Pt (Fm-3m), C bound to a monovacancy, C next to 5 Pt, including the vacancy's formation, C taken from diamond by r²SCAN (remark: not checked against measurements; run without spin, though r2SCAN would give the crystal moments) → solution energy without ZPE correction 2.05 eV
gas-phase dissociative ionization e⁻ + BBr3(OMe2) → BBr2(OMe2)⁺ + Br + 2 e⁻ by ωB97M-V//ωB97X-D3(BJ) (remark: not checked against measurements) → thermodynamic threshold energy at 0 K 9.31 eV
H2O + bare diamond(100)-(2×1) symmetric-dimer system, coverage 0.99 per nm², intact by HSE06-D3//r2SCAN+rVV10 (remark: the same calculation in r2SCAN+rVV10 missed its lab check; at best metastable, as a reacted form is lower in r2SCAN+rVV10) → E_slab+ads − E_slab − E_ads,free -0.21 eV
aqueous oxidation of the Si-C bond of Si(OH)3-CH3 (a cluster model of a low-k organosilicate) by HO2⁻, 3 further explicit waters, etchant at 1 mol/L, multistep oxidation by ωB97M-V/SMD//B3LYP-D4 (remark: this method missed its lab check) → ΔG(separated reactants → reactant complex) at 25 °C -8.4 kJ/mol, ΔG_TS1 relative to the sum of the isolated reactants (Si–O bond making, T = 25 °C) 30.9 kJ/mol, ΔG(separated reactants → intermediate adduct) at 25 °C 26.9 kJ/mol, ΔG of the product complex vs. separated reactants (25 °C) -332.8 kJ/mol
reaction Al(N(CH3)3)* → Al* + N(CH3)3* on Al-terminated γ-TiAl(110) by RPBE//rev-vdW-DF2 (remark: may include the slab's own magnetism) → activation energy (Ea) relative to the adsorbed reactant state 0.67 eV
bond scission of adsorbed BH3 that gives BH2* and H* on molybdenum (111) by harmonic transition-state theory on r2SCAN+rVV10//rev-vdW-DF2 (remark: the same calculation in rev-vdW-DF2 missed its lab check on barriers) → log10 of the forward rate constant in s⁻¹ at 200 °C 10.8, log10 of the forward rate constant in s⁻¹ at 300 °C 11.3, log10 of the forward rate constant in s⁻¹ at 400 °C 11.6, log10(k_rev/s⁻¹) at 300 °C, per site at unit coverages 7.7, log10 γ at 300 °C, γ = reaction probability per gas-surface collision 0.0
3C-SiC (F-43m), Cr_C center, charge +1, 3 unpaired electrons, Cr relaxed off the site, like an interstitial beside a vacancy, no free-carrier scattering, 1e20 defects/cm³ by HSE06 (partly with r2SCAN force constants) + T-matrix and Boltzmann transport (remark: the same calculation in r2SCAN missed its lab check on dopants that give free carriers; the defect's scattering is probably a little low; leaves out scattering by the defect's spin or reorientation) → mean defect scattering rate of 2 THz phonons 0.74 ns⁻¹, mean defect scattering rate of 3 THz phonons 7.3 ns⁻¹, mean defect scattering rate of 4 THz phonons 170 ns⁻¹, mean defect scattering rate of 6 THz phonons 150 ns⁻¹, mean defect scattering rate of 8 THz phonons 240 ns⁻¹, mean defect scattering rate of 12 THz phonons 160 ns⁻¹
one Ru adatom on free-standing monolayer 1H-MoS2 with two S vacancies, one per face at the closest possible separation, under 4% biaxial tensile strain by RPBE on r2SCAN+rVV10 geometries (remark: the same calculation in r2SCAN+rVV10 missed its lab check) → binding energy at the most stable site, relative to the free atom (positive = bound) 4.70 eV, ETS (through-sheet penetration, free atom = 0) -3.70 eV, energy of the most strongly bound site measured from the adatom state on the pristine sheet -2.22 eV, transition-state energy of through-layer migration, adatom on the pristine layer as reference -1.23 eV
dissociation of adsorbed AlBr into adsorbed Al and Br on the Al-terminated Al3Ta(110) surface by RPBE//rev-vdW-DF2 (remark: the surface itself rearranges; the saddle is mainly another motion than the bond's breaking) → activation energy (Ea) relative to the adsorbed reactant state 0.01 eV
gas-phase dissociative ionization e⁻ + IrCp(C2H4)2 → Ir(C2H4)2⁺ + Cp + 2 e⁻ by r2SCAN-D4//ωB97X-D3(BJ) (remark: not checked against measurements; a ground state's spin is unsure) → thermodynamic threshold energy at 0 K 11.04 eV
H interstitial in an amorphous In-Zn mixed oxide (In:Zn = 1:1 by moles of metal), mean over sites by HSE06 (remark: a learned potential made the glass; not checked against measurements; in r2SCAN it would probably ionise first at some sites; a larger cell would probably lower r2SCAN's barrier at some sites) → min. hopping barrier (single hop), H moving among metals, charge state -1 0.81 eV
oxygen vacancy near the a-HfO2/a-SiO2 interface, 2.7 Å into the amorphous HfO2 from interface 1, at a site bonded to 3 Hf by r²SCAN (remark: one site in one model; includes a wider rearrangement of the stack; not converged with the cell's size; a lower structure may be missing; the same calculation in HSE06 missed its lab check) → effective electron correlation energy, U_eff, of the defect in charge state +1 0.32 eV
interfacial B in the Ir(111)/Ti-TiN(111) coincidence interface (Ti-terminated TiN), one solute atom per 1.02 nm², matched at 16:13 surface cells, rotated by 13.9°, TiN strained by 0.8% and 0.8% by r²SCAN (remark: not checked against measurements; an idealized interface, with no sites tried inside the TiN; the conductor would break within itself first) → free-surface segregation energy from an interstitial site in bulk Ir (negative if bound), solute on the TiN fracture surface -0.11 eV
initially bare Si0.5Ge0.5(100), with buckled dimers (p(2×2)), after adsorbing 0.8 HCl per nm², 1.23 nm² cell by r2SCAN+rVV10 (remark: one random arrangement of the alloy) → mean QTAIM (Bader) atomic charge in the starting surface, surface Ge subsequently bonded to 1 added H -0.03 e, mean Bader charge of surface Ge bonded to 1 added H, after modification 0.12 e, initial mean bond distance to back-bonded Si neighbours, intact bonds, for surface Ge that takes up 1 added H 2.468 angstrom, mean Ge–Si back-bond length after modification, intact back bonds of surface Ge bonded to 1 added H 2.425 angstrom
structurally distorted (100)-oriented cubic TaN with a bare surface, surface N atom (bonded to 3 Ta, and to Si of the adsorbate; 0.8 Å above the adsorbate-free surface's top heavy atom) beside reacted SiH3(NiPr2) (split into C6H16NSi (on N and Ta) and H (on Ta)), coverage 0.65 per nm² by r2SCAN+rVV10 (remark: the thin slab distorts; the surface is metastable, as it has a lower form; other products may be lower) → smallest bond length d(N–Ta) 1.89 angstrom, longest N–Ta bond 2.49 angstrom, N–Si(ads) bond length 1.72 angstrom
Si (Fd-3m), recoil event initiated on the silicon sublattice, bonded to 4 Si, 144-atom cell at 0 K, kicked along [1 -0.62 0.12], 43° from pointing at a bonded neighbour, on a line that passes 1.0 Å from the Si atom 3.7 Å ahead by r2SCAN molecular dynamics → maximum PKA displacement at a recoil energy of 6.91 eV 1.89 angstrom, maximum PKA displacement at a recoil energy of 8.29 eV 2.25 angstrom, maximum PKA displacement at a recoil energy of 9.95 eV 2.63 angstrom, maximum PKA displacement at a recoil energy of 11.9 eV 2.95 angstrom, maximum PKA displacement at a recoil energy of 14.3 eV 3.29 angstrom, maximum PKA displacement at a recoil energy of 15.7 eV 3.55 angstrom
TaCl2⁻ + F dissociation channel of electron attachment to an isolated TaFCl2 molecule by CCSD(T)//ωB97X-D3(BJ) (remark: not checked against measurements; a ground state's spin is unsure) → thermodynamic threshold energy at 0 K 4.80 eV
a regular Ga-O bond near the interface of amorphous Al2O3 on amorphous InGa3Zn2O8, 1.3 Å into the amorphous Al2O3 from interface 1, total charge 0, reaction: among the atoms of Ga-O + H2, a step that breaks H-H and forms O-H and Al-H by HISS (remark: one path at one site in one model; a more direct path may be much lower; a higher saddle may be missing; not checked against measurements) → energy barrier from the initial state to the transition state 1.47 eV, reverse energy barrier 0.49 eV
TiN(111), with a full layer of NH in the places of the next N, reaction N-H* + MoO2Cl2 → N-MoO2Cl* + HCl (first ligand exchange), 0.93 nm² cell by RPBE//r2SCAN+rVV10 (remark: not checked against measurements; the path was followed in a higher electronic state) → precursor-state adsorption energy before reaction (negative = bound) -0.26 eV
near-interface As dangling bond back-bonded to one Al, one Ga and one In in Al2O3/As-terminated In0.5Ga0.5As(001), 1.0 Å into the In0.5Ga0.5As from interface 2, the lower As-terminated (001) face of In0.5Ga0.5As against Al2O3, total charge 0, reaction: As-H → bare As + H in a nearby bond by r²SCAN (remark: one path at one site in one model; the bonds that change differ from those named; not checked against measurements) → energy barrier from the initial state to the transition state 1.35 eV
wurtzite Al0.75Sc0.25N with 4.17% Ca and 4.17% Hf on the cation sublattice, stress-free, one quasi-random Al32Sc12Hf2Ca2N48 cell by PBEsol (remark: not checked against measurements) → a 3.277 angstrom, c 5.006 angstrom
β-Si3N4(0001) surface with 6.0 NH2 groups and 6.0 NH groups per nm², etch step (*N)SiF3 + H2(g) → *NH + SiHF3(g) (H2 breaking the last Si-N back bond; once the site has reacted with 2 HF; the site also has a dative bond), 1.50 nm² cell by transition-state theory on HSE06-D3(BJ)//r2SCAN+rVV10 (remark: r2SCAN+rVV10 missed its lab check on barriers; the reference surface relaxed to a lower form) → decadic logarithm of the barrier-crossing frequency per vacant site in s⁻¹ from the gas at 1 Torr and 25 °C -28.1, decadic logarithm of the barrier-crossing frequency per vacant site in s⁻¹ from the gas at 1 Torr and 250 °C -14.6, decadic logarithm of the barrier-crossing frequency per vacant site in s⁻¹ from the gas at 1 Torr and 600 °C -7.4
TiSi2 (Fddd), C migration by the interstitial mechanism, with a the shortest axis and c the longest, in the slowest direction, along [001] by r2SCAN + harmonic transition-state theory (remark: not checked against measurements; the barrier for three-dimensional diffusion is at rougher settings) → log₁₀[D(100 °C)/(m² s⁻¹)] -20.8, log₁₀[D(400 °C)/(m² s⁻¹)] -14.4, log₁₀[D(800 °C)/(m² s⁻¹)] -11.5, activation energy for diffusion from the Arrhenius slope at 400 °C 1.06 eV, base-10 logarithm of the Arrhenius prefactor for diffusion in m²/s at 400 °C -6.5
α-quartz SiO2, V_Si–V_O complex, net spin 0 μB at charge +2 and 1 μB at charge +1, in a metastable form at charge +1 by HISS (remark: one charge is never the lowest (negative U); this method missed its lab check) → (2+/+) charge transition level above the VBM 4.18 eV, (2+/+) charge transition level below the CBM 4.80 eV
a bilayer of MoSSe (S-Mo-Se from the bottom) in AbA AcA stacking, sites lettered from the bottom, anions in capitals by r2SCAN+rVV10 (remark: not checked against measurements) → stacking energy relative to AbA BaB 70.40 meV per unit cell, interlayer spacing d (between the facing atomic planes) 3.761 angstrom, ΔV (top vacuum − bottom vacuum) 1427.9 mV
the gas-phase reaction RuH2(PF3)4 → Ru(PF3)4 + H2 by PBE0-D3(BJ) (remark: not checked against measurements) → molar enthalpy of reaction at 298 K 155.8 kJ/mol, reaction entropy change, ΔSr, at 298 K and 1 bar 112 J/(mol K)
first transition state in the aqueous cleavage of the Si-H bond of Si(BH3⁻)(SiH3)(OH)-H (a cluster model of silicon with boron) by HF, 3 further explicit waters, etchant at 1 mol/L, associative path; at this point: Si-F forms and H transfer by B3LYP-D4/C-PCM → Si(central)–H(leaving) bond length 1.549 angstrom, modulus of the imaginary frequency ωi 78 cm-1, incipient Si–F bond length 1.999 angstrom, ∠(forming bond, bond to LG) 157 °
a free-standing (0001) film of 3 cation layers cut from wurtzite (P63mc) ZnO, 2×2 cell, with 2 × (F⁻ added on the positive face and H⁺ added on the negative face) per 36 Å² cell by r2SCAN+rVV10 (remark: not checked against measurements) → surface stress f along the 6.46 Å cell axis (f > 0 for tension) 0.80 N/m, in-plane surface stress normal to the 6.46 Å lattice vector (positive = tensile) 0.71 N/m, shear surface stress along the 6.46 Å cell edge (absolute value) 0.09 N/m
electron-attachment-induced cleavage of vapor-phase SnF2Cl into neutral SnFCl and the atomic fluorine anion by CCSD(T)//ωB97X-D3(BJ) (remark: not checked against measurements) → thermodynamic threshold energy at 0 K -0.61 eV
gas-phase dissociative ionization e⁻ + CuCp(N2) → CuCp + N2⁺ + 2 e⁻ by PBE0-D3(BJ)//ωB97X-D3(BJ) (remark: not checked against measurements) → thermodynamic threshold energy at 0 K 16.91 eV
ZnEt2 adsorbed on bare bixbyite In2O3(111), coverage 0.56 per nm², intact by r2SCAN+rVV10 (remark: at best metastable, as a reacted form is lower in r2SCAN+rVV10) → d_min(Zn_ads-O_surf) 2.13 angstrom, maximum adsorption-induced Zn–C bond length change 0.062 angstrom
clean NiSi(010) slab (Miller indices referred to the Pnma cell with b shortest), C atom (bonded to H and 2 C; one of 2 alike) of intact adsorbed Pt(MeCp)Me3, coverage 0.89 per nm² by r2SCAN on r2SCAN+rVV10 geometries (remark: the thin slab distorts; the surface is metastable, as it has a lower form; partly dissociated, with a bond stretched by over 18%; at best metastable, as a reacted form is lower) → Q_Bader of C (ground state) 0.07 e, Bader charge of C with the core hole (hole charge included) -1.23 e, Bader electrons gained by the adsorbate upon core-hole creation (overestimates the charge transfer) 0.74